Simulation summary

Q: What does r2SCAN, quasi-harmonic to first order give for LiAg3O2 [Ibam]?
A: The mean linear thermal expansion coefficient at 300 K from r2SCAN is 14.1 ppm/K, the average linear thermal expansion coefficient from 300 to 1000 K calculated with r2SCAN is 15.8 ppm/K, the mode-averaged Grüneisen parameter at 300 K calculated with the r²SCAN functional is 1.26 and the r2SCAN thermal pressure coefficient at 300 K is 3.21 MPa/K.

Q: What does the RPA on the bulk modulus (on r2SCAN's orbitals) give for SrCu6As4 [P-6m2]?
A: The B_RPA is 95.3 GPa.

Task: estimate the r²SCAN result for GdB [R-3m].
Answer: density 7.95 g/cc, formation energy ΔE_cp relative to the most competing phases 51 meV per atom, energy of cohesion 5.48 eV atom⁻¹ and density of states at the Fermi energy 0.34 per eV per atom

Task: estimate the r2SCAN+rVV10 result for the InTeS (10-2) surface [P21/c].
Answer: surface energy σ 0.31 J/m²

Task: estimate the r²SCAN result for SbO(PO4) [C2/c].
Answer: modulus of rigidity 52 GPa and Young's modulus (Y) 133 GPa

Q: What does r2SCAN+rVV10 give for BaThTe4 [C2/m]?
A: The density is 6.89 g/cc, the formation energy ΔE_cp relative to the most competing phases is 9 meV per atom, the energy of cohesion is 4.58 eV atom⁻¹ and the density of states at the Fermi energy is 0.09 per eV per atom.

Q: What does r2SCAN+U give for the (201) surface of CrGeSbO6 [P-421m]?
A: The ionization potential (IP) is 6.27 eV.

Q: What does r2SCAN+rVV10 give for Al2CTe [I-42d]?
A: The modulus of rigidity is 60 GPa and the Young's modulus (Y) is 148 GPa.

Q: What does DFT (HSE06) give for Ba3V2O7 [I4/mmm]?
A: The energy gap E_g of the HSE06 starting point for one-shot GW is 2.18 eV.

Q: What does r²SCAN give for Na4Pt3O8 [R-3m]?
A: The bulk modulus B_0 is 99 GPa.

Task: estimate the r2SCAN+DMFT at 600 K result for double perovskite Ba2CuOsO6 (double counting: following, kelvin: 600).
Answer: magnetic-ion character at the poorer band edge in DMFT, set to 0 if gapless or if a wide band determines the gap 0.00 %

Task: estimate the r²SCAN result for Ba2OBr2 [Ibam].
Answer: atomic volume 31.8 Å³ per atom

Q: What does r2SCAN+U give for Ca3MgMnO6 [R-3c]?
A: The formation energy is -2.93 eV atom⁻¹.

Task: estimate the r²SCAN result for ScNi2Ge3 [I4/mmm].
Answer: formation energy -0.49 eV atom⁻¹

Q: What does r²SCAN give for Sc7Tl3 [Immm]?
A: The density is 6.65 g/cc, the formation energy ΔE_cp relative to the most competing phases is 12 meV per atom, the energy of cohesion is 3.77 eV atom⁻¹ and the density of states at the Fermi energy is 0.50 per eV per atom.

Q: What does r2SCAN+U give for KMn3O6 [C2/c]?
A: The modulus of rigidity is 32 GPa and the Young's modulus (Y) is 82 GPa.